First-principles data

| Crystal | Symmetry | System | Functional | Remark | Result |
|---|---|---|---|---|---|
| Sc2AlN3 | Immm | - | LDA | - | volume 10.0 Å³/atom |
| Ba2Zn4BiP3 | C222 | - | MACE-MPA-0 (machine-learned potential) | doubtful: it relaxed to a cell whose proportions differ from the given one's by over 8% | transverse speed of sound in a polycrystal 1.719 km/s; elastic Debye temperature 204.0 K |
| Y2NiGeO6 | R-3 | - | r2SCAN | without LO-TO splitting | highest zone-center phonon frequency 724 cm-1 |
| layered perovskite dirubidium manganese tetrafluoride | - | - | r2SCAN | not the ground state; without LO-TO splitting | highest zone-center phonon frequency 381 cm-1 |
| α′-Ag3In | Pm-3m | +2.25% shear strain between [001] and [110] | HSE06 | - | calculated band gap 0.00 eV |
| HgCuAgGeSe4 | I-4 | biaxial ε_∥ = +0.5%, (100) plane | r2SCAN | - | lowest optical phonon at the zone centre (negative if imaginary) 24.65 cm⁻¹ |
| ThLi2Rb2O4 | C2/m | biaxial ε_∥ = +0.75%, (010) plane | r2SCAN | - | energy relative to the unstrained cell 0.724 meV/atom; mean in-plane stress, positive in tension 0.940 GPa |
| SnRu3Hf2 | P-3m1 | - | PBEsol | - | elastic constant C33 358.8 GPa; elastic constant C44 118.6 GPa; Poisson's ratio (Hill average) 0.275; longitudinal speed of sound in a polycrystal 5.297 km/s; transverse speed of sound in a polycrystal 2.950 km/s; elastic Debye temperature 385.6 K |
| Al3GaSb4 | P-43m | - | HSE06 | - | calculated band gap 1.14 eV |
| Sr2BaAl | P4mm | - | r2SCAN | - | volume 45.6 Å³/atom |
| ZnCaSi | P4/nmm | - | HSE06 | doubtful: it includes the strain energy of another functional's geometry | formation energy -0.40 eV/atom |
| Sc2MgCAs | P4/mmm | - | SevenNet-0 (machine-learned potential) | - | lowest optical phonon at the zone centre (negative if imaginary) -98.51 cm⁻¹ |
| Cd4Zn2SeS3Te2 | C2 | - | revPBE0 | - | lowest optical phonon at the zone centre (negative if imaginary) 40.42 cm⁻¹ |
| CuAu2PS4 | I-4 | - | r2SCAN+D3(BJ) | - | volume 19.2 Å³/atom |
| Be3Sn3Se4Te2 | P3m1 | - | r2SCANh | - | volume 29.2 Å³/atom |
| ReMo2SSe5 | Cm | biaxial ε_∥ = -0.8%, (001) plane | HISS+SOC | - | calculated band gap 0.00 eV |